Calculated properties

At the r2SCAN shifted to the HSE06 gap level, CdSO4 in Cmcm, no. 63 shows a refractive index at 589 nm (along a) of 1.67, a refractive index at 589 nm (along b) of 1.67 and a refractive index at 589 nm (along c) of 1.70.